the aqueous cleavage of the Ge-O bond of Ge(OGeH3)2(OH)-OGeH3 (a cluster model of GeO2) by H3PO4, 3 further explicit waters, etchant at 1 mol/L, associative path by ωB97M-V/SMD//B3LYP-D4 (remark: this method missed its lab check) → Gibbs free energy barrier at 25 °C (largest rise from the reactants or any preceding minimum) 40.4 kJ mol⁻¹, decadic logarithm of the Eyring–Polanyi rate per bond in s⁻¹ at 25 °C with etchant at 1 mol dm⁻³ 5.7, log_10 of the second-order transition-state theory rate constant per bond in M⁻¹ s⁻¹ (25 °C, dilute limit) 5.7
acid hydrolysis of the Hf–O bond in the HfO2 cluster model Hf(OH)3-OHf(OH)3 by aqueous H3O⁺, 2 extra explicit H2O, [etchant] = 1 M, hydrolysis pathway by ωB97M-V/C-PCM//B3LYP-D4 (remark: this method missed its lab check; the metal has fewer neighbors than in many solids, so may react far more easily than its film; the metal may hold too few waters; ωB97M-V's barriers on metals are below measured ones; forms with a further bridge, which can be much lower, were left out) → Gibbs free energy barrier at 25 °C (largest rise from the reactants or any preceding minimum) 62.1 kJ mol⁻¹, decadic logarithm of the Eyring–Polanyi rate per bond in s⁻¹ at 25 °C with etchant at 1 mol dm⁻³ 1.9
acid hydrolysis of the Ge–Si bond in the SiGe cluster model GeH(SiH3)(OH)-SiH3 by aqueous H3O⁺, 3 more waters included explicitly, 1 mol dm⁻³ etchant, proceeds directly with no adduct by ωB97M-V/C-PCM//B3LYP-D4 (remark: this method missed its lab check; a structure keeps a stray imaginary mode; probably too high, as the hydronium must stay beside the bond; ωB97M-V's barriers for Ge and SiGe are far above those from measured etch rates) → Gibbs free energy barrier at 25 °C (largest rise from the reactants or any preceding minimum) 196.1 kJ mol⁻¹, decadic logarithm of the Eyring–Polanyi rate per bond in s⁻¹ at 25 °C with etchant at 1 mol dm⁻³ -21.6
aqueous HF + H3O⁺ attack breaking the Si-O bond of Si(C6H5)(OH)2-OSiH3 (cluster model of a low-k dielectric film or a silane monolayer), associative route in 1 M pre-associated etchant with 3 extra explicit solvent waters by LC-ωPBE-D3(BJ)/SMD//B3LYP-D4 (remark: this method missed its lab check) → Gibbs free energy barrier at 25 °C (largest rise from the reactants or any preceding minimum) 54.6 kJ mol⁻¹, base-10 logarithm of the per-bond Eyring rate in s⁻¹ at 25 °C and a pre-associated etchant concentration of 1 mol L⁻¹ 3.2
breaking of the Si-O bond in a cluster model of SiO2, Si(OH)2F-OSiH3, on reaction with F⁻ in the aqueous phase, 2 additional explicit H₂O, etchant at 1 mol L⁻¹, associative reaction path by LC-ωPBE-D3(BJ)/SMD//B3LYP-D4 (remark: this method missed its lab check) → Gibbs free energy barrier at 25 °C (largest rise from the reactants or any preceding minimum) 56.6 kJ mol⁻¹, decadic logarithm of the Eyring–Polanyi rate per bond in s⁻¹ at 25 °C with etchant at 1 mol dm⁻³ 2.9
Si-H bond scission in Si(OSiH3)(SiH3)2-H by OH⁻ with N(CH3)4⁺ in aqueous solution (model of silicon's native oxide), associative route in 1 M pre-associated etchant with 3 extra explicit solvent waters by PBE0-D3(BJ)/SMD//B3LYP-D4 (remark: this method missed its lab check; rough, as its top isn't a saddle) → Gibbs free energy barrier at 25 °C (largest rise from the reactants or any preceding minimum) 35.8 kJ mol⁻¹, base-10 logarithm of the per-bond Eyring rate in s⁻¹ at 25 °C and a pre-associated etchant concentration of 1 mol L⁻¹ 6.5
wet-etch step in which aqueous HF2⁻ breaks the Zr-O bond of the ZrO2 cluster model Zr(OH)3-OZr(OH)3, 1 further explicit water, 1 mol/L etchant, metal-first pathway (the new group binds the metal first) by r²SCAN-D4/SMD//B3LYP-D4 (remark: this method missed its lab check; the metal has fewer neighbors than in many solids, so may react far more easily than its film; the metal may hold too few waters; with so few waters the barrier may be far off; ωB97M-V's barriers on metals are below measured ones; forms with a further bridge, which can be much lower, were left out) → Gibbs free energy barrier at 25 °C (largest rise from the reactants or any preceding minimum) 51.8 kJ mol⁻¹, decadic logarithm of the Eyring–Polanyi rate per bond in s⁻¹ at 25 °C with etchant at 1 mol dm⁻³ 3.7
aqueous oxidation of the Si-Si bond of SiF3-SiH2BH3⁻ (a cluster model of boron-doped silicon) by peracetic acid, with 3 extra water molecules treated explicitly, 1 mol L⁻¹ etchant, oxidation via a multistep mechanism by LC-ωPBE-D3(BJ)/SMD//B3LYP-D4 (remark: this method missed its lab check) → Gibbs free energy barrier at 25 °C (largest rise from the reactants or any preceding minimum) 84.0 kJ mol⁻¹, decadic logarithm of the Eyring–Polanyi rate per bond in s⁻¹ at 25 °C with etchant at 1 mol dm⁻³ -1.9
the aqueous cleavage of the Hf-O bond of HfF3-OHf(OH)3 (a cluster model of HfO2) by HF, 3 further explicit waters, etchant at 1 mol/L, a path on which the metal first binds the new group by PBE0-D3(BJ)/SMD//B3LYP-D4 (remark: this method missed its lab check; the metal has fewer neighbors than in many solids, so may react far more easily than its film; the metal may hold too few waters; ωB97M-V's barriers on metals are below measured ones; forms with a further bridge, which can be much lower, were left out) → Gibbs free energy barrier at 25 °C (largest rise from the reactants or any preceding minimum) 58.2 kJ mol⁻¹, decadic logarithm of the Eyring–Polanyi rate per bond in s⁻¹ at 25 °C with etchant at 1 mol dm⁻³ 2.6
aqueous cleavage of the Zr-O bond of Zr(OSiH3)2(OH)-OSiH3 (a cluster model of a silicate of Zr) by water, hydrolysis pathway, in pure water, 3 extra water molecules treated explicitly by ωB97M-V/C-PCM//B3LYP-D4 (remark: this method missed its lab check; the metal has fewer neighbors than in many solids, so may react far more easily than its film; the metal may hold too few waters; ωB97M-V's barriers on metals are below measured ones; forms with a further bridge, which can be much lower, were left out) → Gibbs free energy barrier at 25 °C (largest rise from the reactants or any preceding minimum) 66.3 kJ mol⁻¹, log10 k (Eyring, per bond, k in s⁻¹, 25 °C, pure water) 1.2
attack of aqueous HF2⁻, accompanied by NH4⁺, that breaks the Ge–Ge bond of the Ge cluster model Ge(OH)3-GeH3, 3 extra waters included explicitly, relative to the preassociated etchant at 1 M, direct path without adduct, other than the lowest found by ωB97M-V/SMD//B3LYP-D4 (remark: this method missed its lab check; ωB97M-V's barriers for Ge and SiGe are far above those from measured etch rates) → Gibbs free energy barrier at 25 °C (largest rise from the reactants or any preceding minimum) 151.0 kJ mol⁻¹
aqueous cleavage of the Si-P bond of SiH2(OH)-PH2 (a cluster model of phosphorus-doped silicon) by OH⁻ with N(CH3)4⁺, associative route in 1 M pre-associated etchant with 3 extra explicit solvent waters by ωB97M-V/SMD//B3LYP-D4 (remark: this method missed its lab check) → Gibbs free energy barrier at 25 °C (largest rise from the reactants or any preceding minimum) 53.3 kJ mol⁻¹, base-10 logarithm of the per-bond Eyring rate in s⁻¹ at 25 °C and a pre-associated etchant concentration of 1 mol L⁻¹ 3.5
Si–H cleavage through H3PO4-assisted water attack on SiF3-H in aqueous solution, 3 additional explicit H₂O, etchant at 1 mol L⁻¹, associative reaction path by PBE0-D3(BJ)/SMD//B3LYP-D4 (remark: this method missed its lab check) → Gibbs free energy barrier at 25 °C (largest rise from the reactants or any preceding minimum) 63.9 kJ mol⁻¹, decadic logarithm of the Eyring–Polanyi rate per bond in s⁻¹ at 25 °C with etchant at 1 mol dm⁻³ 1.6
wet-chemical scission of the organosilicate low-k model compound Si(OH)2F–CH3 at its Si–C bond by two molecules of HF in aqueous medium, 1 M pre-complexed etchant, +3 explicit H2O, associative route, alternative to the lowest route found by ωB97M-V/SMD//B3LYP-D4 (remark: this method missed its lab check) → Gibbs free energy barrier at 25 °C (largest rise from the reactants or any preceding minimum) 153.1 kJ mol⁻¹
H3O⁺-mediated Si–N hydrolysis in the SiN_x cluster model Si(NHSiH3)F2-NHSiH3 in aqueous acid, 3 additional explicit water molecules, 1 M etchant, associative mechanism, second alternative to the lowest pathway found by r²SCAN-D4/SMD//B3LYP-D4 (remark: this method missed its lab check; ωB97M-V's Si-N barriers are far below those from measured etch rates) → Gibbs free energy barrier at 25 °C (largest rise from the reactants or any preceding minimum) 55.9 kJ mol⁻¹
the aqueous oxidation of the Si-Ge bond of Si(GeH3)(SiH3)(OH)-GeH3 (a cluster model of SiGe) by HO2⁻, 3 further explicit waters, etchant at 1 mol/L, multistep oxidation by ωB97M-V/SMD//B3LYP-D4 (remark: this method missed its lab check; ωB97M-V's barriers for Ge and SiGe are far above those from measured etch rates) → Gibbs free energy barrier at 25 °C (largest rise from the reactants or any preceding minimum) 32.1 kJ mol⁻¹, decadic logarithm of the Eyring–Polanyi rate per bond in s⁻¹ at 25 °C with etchant at 1 mol dm⁻³ 7.2, log_10 of the second-order transition-state theory rate constant per bond in M⁻¹ s⁻¹ (25 °C, dilute limit) 9.6